Formula & Space group & System & Functional & Work function [eV] \\
\hline
(100)-oriented L21-Ni$_2$TiAl surface & - & terminated by TiAl over 2 Ni & r²SCAN & 4.11 \\
(0001)-oriented Sr$_2$RuIrO$_6$ surface & R$\bar{3}$ & terminated by Ir over SrO$_3$ & r²SCAN & 4.62 \\
(10$\bar{1}$1)-oriented Zr$_2$PbC MAX phase surface & - & terminated by Zr over C & r²SCAN & 3.26 \\
(11$\bar{2}$2)-oriented Sc$_5$Bi$_3$S surface & P6$_3$/mcm & terminated by Bi over 2 Sc & r²SCAN & 3.53 \\
(0001)-oriented dihafnium sulfide surface & P6$_3$/mmc & terminated by half a plane of S over Hf & r²SCAN & 4.93 \\
YRhIr & Imma & (011) surface, ending in Y over RhIr2 & r²SCAN & 2.13 \\
(101)-oriented Ca$_2$Pt$_2$Cd surface & Immm & terminated by Ca over 2 Pt & r²SCAN & 2.39 \\
(010)-oriented TiFe$_6$Al$_6$ surface & Immm & terminated by TiAl$_4$ over Al & r²SCAN & 4.66 \\
(100)-oriented chi-Fe$_5$C$_2$ surface & - & terminated by half a plane of Fe over Fe and C & r²SCAN & 4.22 \\
(001)-oriented YRh$_3$O$_6$ surface & Cmmm & terminated by Rh$_2$O$_2$ over YRhO$_4$ & r²SCAN & 4.18 \\
(100)-oriented Ti$_4$C$_3$N surface & Pm$\bar{3}$m & terminated by Ti$_2$C$_2$ over Ti$_2$CN & r²SCAN & 4.13 \\
(100)-oriented ErPtSb surface & F$\bar{4}$3m & terminated by half a plane of Pt over ErSb & r²SCAN & 3.78 \\
(010)-oriented Au1 Te3 Y4 surface & Cmmm & outermost layer Y, subsurface 2 Te & r²SCAN+rVV10 & 3.07 \\
(001)-oriented Ca$_5$Ge$_3$ surface & I4/mcm & terminated by half a plane of Ge over 2 Ca & r²SCAN & 3.92 \\
(100)-oriented Sr$_4$Zn$_3$Al surface & Pmm2 & terminated by Sr$_2$Zn$_2$ over Sr$_2$ZnAl & r²SCAN & 2.68 \\
(001)-oriented ordered Hf$_{1.5}$Ti$_{0.5}$N surface & Amm2 & terminated by Hf over Hf$_2$N & r²SCAN & 3.55 \\